Task: estimate the r2SCAN+rVV10 result for a surface Si atom (bonded to 3 Si, and to C of the adsorbate; 0.3 Å below the adsorbate-free surface's top heavy atom) beside reacted AlHMe2 (split into CH4Al (on Si) and CH3 (on Si)) on pristine p(2×2)-reconstructed Si(100) with buckled dimers (coverage 0.85 per nm²) (remark: other products may be lower).
Answer: minimum bond distance r_min(Si–Si) 2.33 Å, longest Si–Si bond 2.41 Å and d(Si–C_ads) 1.89 Å